Simulation summary

* the reaction SiI3N(C(CH3)(NCH(CH3)2))(CH(CH3)2)* → SiI2N(C(CH3)(NCH(CH3)2))(CH(CH3)2)* + I* on Co/Si-terminated CoSi2(110): optB88-vdW//rev-vdW-DF2 (remark: not checked against measurements; a lower, chelated state may have been missed) ΔE of reaction with adsorbates at infinite separation -1.86 eV
* diamond cubic Si (Fd-3m), Te on Si's site next to a vacancy of Si, charge 0, spin 1, about C3v symmetry, nucleus: Si with 4 Si at 2.36 Å, 3.95 Å from the atom with the most spin, mean of 3 alike: HSE06 hybrid DFT (remark: the ground state is unsure) Voronoi spin population of the atom 0.022 electrons, site-projected net spin of s character (PAW sphere) 0.002 electrons, l = 1 component of the spin population in the atom's PAW sphere 0.009 electrons, d-projected spin magnetization within the atom's PAW sphere 0.001 electrons
* beta-Ga$_2$O$_3$(010) bearing 5.8 terminal OH/nm² and 5.8 bridging OH/nm², etch step *Ga + *OH + HF(g) + HF(g) → *Ga-F + HF(g) + H2O(g) (HF turning OH into H2O, with a second HF as the proton's relay), 1.37 nm² supercell: RPBE//r2SCAN+rVV10 (remark: not checked against measurements) energy of co-adsorption of both molecules prior to reaction (exothermic negative) -0.84 eV, overall reaction energy (isolated reactants to isolated products) 0.02 eV, reaction energy from separated reactants to separated products at the most favorable site found -0.50 eV, E(adsorbed products) − E(separated reactants) -1.09 eV
* Si$_4$O$_5$N$_2$ glass, reaction Si-N + H2 → Si-H + H-N of one molecule with one Si-N bond, one reaction site chosen for its low-lying saddle point, scissile bond 1.8 Å, target Si with a first shell of 3 N and 1 O, leaving N shared by 3 Si at 88° and 129° to the scissile bond: r2SCAN on r2SCAN+rVV10 geometries (remark: not checked against measurements; a learned potential made the glass) reactant complex energy with respect to the isolated molecule and the empty glass -0.03 eV
* amorphous In-Ga oxide (In:Ga = 1:2), O atom (neighbours Ga at 1.90 Å (which has 4 O), Ga at 2.02 Å (5 O), In at 2.04 Å (4 O); 3.97 Å from the defect) at an O vacancy (charge +2; the missing O was bonded to 3 Ga; nearest metals Ga at 2.1 Å, Ga at 2.4 Å, Ga at 2.5 Å, In at 3.2 Å and Ga at 3.3 Å), 1 eV broadening, energy scale calibrated to ZnO's measured peak: r2SCAN with half a core hole (remark: such values missed their lab check; a learned potential made the glass) O K-edge XAS peak position (5th of 5 peaks) 545.0 eV
* OH-terminated α-cristobalite SiO$_2$(101) with 4.9 single Si-OH groups per nm², band of the Si-O stretch of OH bonded to Si (one mode per cell) at the reacting site after the step Hf-O-H* + Ti(OMe)4 → Hf-O-Ti(OMe)3* + MeOH (earlier: HfCl4 binds at O-H and loses Cl as HCl, then H2O replaces the grafted group's Cl with OH, releasing HCl (three times)), 1.6 nm² supercell: r2SCAN+rVV10 (remark: such values missed their lab check in r2SCAN+rVV10; the product may have lower forms) harmonic frequency ω 951 cm-1, harmonic freq. (deuterated, H → D) 955 cm-1
* CH$_3$OH(ads) → CH$_3$O(ads) + H(ads) on clean Si-terminated ZrSi$_2$(021), axes c < a < b: optB88-vdW//rev-vdW-DF2 (remark: the same calculation in rev-vdW-DF2 missed its lab check) barrier height from the adsorbed reactant to the transition state 0.36 eV, saddle-point energy with respect to the gaseous reactant -0.41 eV
* protolytic elimination of CH$_3$OH from Ta(CH$_3$O)$_5$ + HCl to form Ta(CH$_3$O)$_4$Cl in the gas phase: ωB97M-V//ωB97X-D3(BJ) ratio of the Eckart tunneling-corrected to the uncorrected rate constant for the highest TS at 100 °C 1, ratio of the Eckart tunneling-corrected to the uncorrected rate constant for the highest TS at 200 °C 1, ratio of the Eckart tunneling-corrected to the uncorrected rate constant for the highest TS at 300 °C 1, ratio of the Eckart tunneling-corrected to the uncorrected rate constant for the highest TS at 400 °C 1
* β-Ga2O3 (C2/m) with P on 8.33% of the Ga sites (3.2×10²¹ cm⁻³), periodic array of neutral dopants, site beside 4 O, at the undoped r2SCAN lattice, site symmetry m, no spin-orbit coupling: HSE06 on r2SCAN geometries (remark: not checked against measurements; another form is close in energy, and other methods may prefer it) VBM shift upon doping, with host-core alignment -0.082 eV, remaining spectral weight at the top of the valence band 72 %, P share of the VB edge 0.2 %
* a-Al$_2$O$_3$/($\bar{2}$01) β-Ga$_2$O$_3$ heterostructure, O atom (bonded to 3 Al at 1.73 to 2.15 Å; 4.5 Å from the defect's centre; 3.4 Å into the amorphous Al2O3 from the interface) at an O vacancy (charge 0; 2.6 Å into the amorphous Al2O3 from the interface) in a stack: r2SCAN ΔSCF on HSE06 geometries (remark: atoms' shifts narrowly missed their lab check; one small model of the interface; the glass has partly ordered; includes this model's interface dipole) O 1s core-level shift (CLS) relative to the mean line inside the defect-free β-Ga$_2$O$_3$ -0.04 eV
* W(110) with one atom added on the surface, reaction W(CO)3* + CO(g) → W(CO)4* at the added W atom (originally bonded to 4 W), surface unit cell of 1.77 nm²: r2SCAN+rVV10 (remark: not checked against measurements; a state may be metastable) reaction energy ΔE for taking up the ligand -1.72 eV
* amorphous In-Ga-O with In:Ga = 3:1, O atom (neighbours In at 2.12 Å (which has 5 O), In at 2.22 Å (6 O), In at 2.26 Å (6 O), In at 2.26 Å (6 O); 2.33 Å from the defect) at an O vacancy (charge +2; the missing O was bonded to 2 In and 1 Ga; nearest metals Ga at 2.3 Å, In at 2.5 Å, In at 2.5 Å, Ga at 2.6 Å and In at 2.9 Å): r2SCAN meta-GGA (remark: such values missed their lab check; a learned potential made the glass) ¹⁷O quadrupole coupling constant (C_Q) -1.37 MHz, quadrupolar asymmetry parameter η$_Q$ 0.52
* gas-phase ion-pair formation e⁻ + Hf(SiCl3)(NMe2)3 → Hf(NMe2)3⁺ + SiCl3⁻ + e⁻: B2GP-PLYP-D3(BJ)//ωB97X-D3(BJ) (remark: not checked against measurements) thermochemical reaction threshold ΔE(0 K) 6.02 eV
* SiH2Cl2 adsorbed on Ge(110), with one H on each top Ge atom, coverage 0.74 per nm², intact: HSE06-D3//r2SCAN+rVV10 (remark: not checked against measurements) adsorption energy (negative if bound) -0.37 eV
* HfZrO$_4$ (Pc), Mg–Si defect pair (Mg$_{\mathrm{Hf}}$–Si$_{\mathrm{Hf}}$), ferroelectric orthorhombic phase with alternating (001) planes of Hf and Zr, q = -1, S = 1/2, near-C1 symmetry: PBEsol on HSE06 geometries (remark: this charge is never the stable one) integrated spin density summed over all Hf sites -0.01 electrons, integrated spin density summed over all Mg sites 0.00 electrons, integrated spin density summed over all O sites 1.02 electrons, integrated spin density summed over all Si sites 0.00 electrons, integrated spin density summed over all Zr sites -0.01 electrons
* amorphous Ga-Zn-O with Ga:Zn = 2:1, O atom (bonded to 2 Ga; to 3 Ga without the defect; 3.73 Å from the defect) at interstitial H (charge -1; as a hydroxyl; nearest metals Zn at 2.3 Å, Ga at 2.4 Å, Ga at 2.5 Å, Zn at 2.6 Å and Ga at 3.3 Å): LAK on r2SCAN geometries (remark: such values missed their lab check; a learned potential made the glass; it may ionize in a larger cell; metals trap two of the electrons) ¹⁷O quadrupole coupling constant (C_Q) 5.86 MHz
* hydroxylated anatase TiO$_2$(001) surface (4.7 terminal OH/nm²), surface O atom (bonded to H and Ti, and to C of the adsorbate; donating an H bond to O; 0.3 Å above the adsorbate-free surface's top heavy atom) beside intact adsorbed butanal, adsorbate coverage of 0.78 per nm²: r2SCAN+rVV10 (remark: the real surface's full reconstruction is left out; at best metastable, as a reacted form is lower; a bond of the surface opens) d_O-H 0.98 Å, d_O-Ti 2.13 Å, interatomic distance of the O-C bond (substrate to adsorbate) 1.46 Å, H···O distance of the donated hydrogen bond 2.17 Å
* amorphous Ga-Zn-O with Ga:Zn = 1:1, hydroxyl's O at interstitial H (charge +1): r2SCAN with a full core hole (remark: such values missed their lab check; a learned potential made the glass; some sites include a lasting rearrangement of the glass) mean O K-edge XAS centroid shift for the 9 sites bonded to 1 Ga and 2 Zn, relative to the same atom in the defect-free structure 0.84 eV, O K-edge XANES centre-of-gravity shift relative to the defect-free host at the same atom, averaged over the 5 sites coordinated by 3 Zn 0.85 eV
* ALD surface step MoBr$_4$* + Si* → MoBr$_3$* + SiBr* on Mo(110) with 10.7 nm⁻² of preadsorbed Si, 1.12 nm² surface supercell: rev-vdW-DF2 r(Mo···Br) of the scissile bond in the transition structure 3.74 Å, length of the forming Br-Si bond in the transition state 2.79 Å, absolute value of the transition-state imaginary frequency, frozen slab 64 cm-1, net adsorbate charge at the transition state from Bader analysis -0.94 e, zero-point vibrational energy correction to the forward reaction barrier 0.00 eV
* surface reaction SiClI$_2$_ads → SiClI_ads + I_ads on Ti$_5$Si$_3$(0001), Si/Ti termination: rev-vdW-DF2 (remark: this method missed its lab check; the program warned about an electronic state) barrier height from the adsorbed reactant to the transition state 0.60 eV
* polar Pca2₁ phase of HfO$_2$ with 6.25 cat.% Al and 3.12 cat.% Mo, zero pressure, single Hf$_{29}$Al$_2$MoO$_{64}$ SQS realization, uniform (no nucleation or domain walls) switching via Pbcm with through-plane O displacement past the cations: r2SCAN+rVV10 (remark: not checked against measurements) barrier height for polarization switching 159.7 meV per formula unit, energy of the switched state referenced to the as-built state, dopants staying on the same sites 10.6 meV per formula unit, P$_{sp}$ (half the switching charge along c) 76.9 μC cm⁻²
* interfacial Y in the coincidence cell of Cu(111) on Ta-terminated trigonal Ta$_2$N(0001), interfacial solute density of one atom per 0.72 nm², 13:9 surface cells in coincidence at 13.9°, Ta$_2$N side strained by -1.2% and -1.2%: r2SCAN meta-GGA (remark: not checked against measurements; an idealized interface, with no sites tried inside the Ta2N; the conductor would break within itself first) free-surface segregation energy of a solute from a substitutional site in bulk Cu to the Ta$_2$N fracture surface (negative if bound) -1.69 eV
* bare AlN(10-10), ordered monolayer of the carboxylic acid C8H8O2 (R-COOH → RCOO* + H*, R = benzyl, H* on a surface anion), 3.24 molecules per nm², 1 per cell: rev-vdW-DF2 mean number of surface anchoring bonds 2 per molecule, average O–Al bond length (molecule–surface) 1.88 Å
* Mo_i in amorphous TeO$_2$, charge +5, Fermi level at the gap centre, ⟨lowest-energy site⟩ averaged over the simulation cells: r2SCAN+rVV10 on r2SCAN geometries (remark: not checked against measurements; a learned potential made the glass) solution energy relative to bulk Mo -0.89 eV, E$_{sol}$ (ref. free Mo atom) -6.88 eV